{"formula": "F4O4UW", "case": "nanosheet", "xc": "r2SCAN", "remark": "doubtful: the cell and its end members may not have kept one structure", "mixing energy relative to isostructural UO2F2 and WO2F2 sheets [meV per atom]": 7.978}